Simulation summary

We ran PBE+D3 on orthorhombic AgI3KLi (Pmm2, no. 25) and found that its formation energy is -1.21 eV per atom.

When tetragonal ordered CaMo0.5W0.5O4 (I-4, no. 82) is calculated with PBE, the formation energy is -2.59 eV per atom.

When O2Ti (phase not stated) is measured, the formation enthalpy is -944.7 kJ/mol (298 K). When trigonal O2Ti (P3_221, no. 154) is calculated with MACE-MPA-0 (machine-learned potential), the formation energy is -3.18 eV per atom.

We ran PBE on cubic Cs3Sb and found that its formation energy is -0.34 eV per atom.

We ran r2SCAN on a sheet of TiMo2S4Se2 (remark: doubtful: it includes the strain energy of another functional's geometry) and found that its formation energy is -0.96 eV per atom.

When hexagonal Ag2Al3La (P6/mmm, no. 191) is calculated with PBE (remark: doubtful: it includes the strain energy of another functional's geometry), the formation energy is -0.39 eV per atom.

We ran PBEsol on HfZrGe2Se8 (P2) (remark: doubtful: it includes the strain energy of another functional's geometry) and found that its formation energy is -0.56 eV per atom.

We ran PBEsol on orthorhombic CGe3Si3Ta (Pmm2, no. 25) and found that its formation energy is 0.24 eV per atom.

We ran PBE on CrNbN2 (P4/mmm) (remark: doubtful: it includes the strain energy of another functional's geometry) and found that its formation energy is -0.70 eV per atom.

We ran PBEsol on tetragonal CoRu2Ta (P4/mmm, no. 123) and found that its formation energy is -0.20 eV per atom.

When defect chalcopyrite HgGa2Te4 (I-4) is calculated with MACE-MPA-0+D3(BJ) (machine-learned potential), the formation energy is -0.26 eV per atom.

When orthorhombic PdS2Sn (Imma, no. 74) is calculated with PBEsol, the formation energy is -0.43 eV per atom.

When orthorhombic GeIn2S2Te2 (Imm2, no. 44) is calculated with r²SCAN+rVV10 (remark: doubtful: it includes the strain energy of another functional's geometry), the formation energy is -0.31 eV per atom.

We ran r2SCAN on rhombohedral ordered Mg0.5Zn0.5Se0.25Te0.75 (R3m, no. 160) (remark: doubtful: it includes the strain energy of another functional's geometry) and found that its formation energy is -0.89 eV per atom.

When CoMo (Pm-3m) is calculated with PBEsol, the formation energy is 0.31 eV per atom.

Measurements on BaO3Ti (P4mm) find a formation enthalpy of -1659.8 kJ/mol, or -3.4405 eV/atom (298 K). When tetragonal BaO3Ti (P4mm, no. 99) is calculated with PBEsol, the formation energy is -3.23 eV per atom.

When Mo4SSe5Te2 (P3m1) (P3m1 order with 4% unlike pairs) is calculated with PBE+D3(BJ), the formation energy is -0.59 eV per atom.

When rhombohedral AsSe3Tl3 (R3m, no. 160) is calculated with r2SCAN, the formation energy is -0.38 eV per atom.

We ran PBE+D3(BJ) on monoclinic ordered Sr0.25Ca0.75O (C2/m, no. 12) (remark: doubtful: it includes the strain energy of another functional's geometry) and found that its formation energy is -3.00 eV per atom.

When LiSb2NbO6 (P4mm) is calculated with LDA (remark: doubtful: it includes the strain energy of another functional's geometry), the formation energy is -1.96 eV per atom.

We ran optB88-vdW on hexagonal CaPb2 (P6_3/mmc, no. 194) and found that its formation energy is -0.32 eV per atom.

When tetragonal As3Au (P4/mmm, no. 123) is calculated with PET-OMat-S (machine-learned potential), the formation energy is 0.11 eV per atom.

When Sr2HfSnO6 (P4/mmm) is calculated with PBEsol, the formation energy is -2.91 eV per atom.

We ran PBE on TiV (P-6m2) (remark: doubtful: it includes the strain energy of another functional's geometry) and found that its formation energy is 0.21 eV per atom.